First-principles data

HSE06 on r2SCAN geometries run on InGaZnO₄ in the amorphous state, O atom (bonded to 1 In, 1 Ga and 1 Zn; 2.74 Å from the defect) at an O vacancy (charge +2; the missing O was bonded to 1 In and 2 Ga; nearest metals In at 2.1 Å, Ga at 2.6 Å, Ga at 2.7 Å, Ga at 2.8 Å and Zn at 3.0 Å) (remark: such values missed their lab check; a learned potential made the glass; includes a lasting rearrangement of the glass) finished: C_Q (e²qQ/h) of ¹⁷O = 6.16 MHz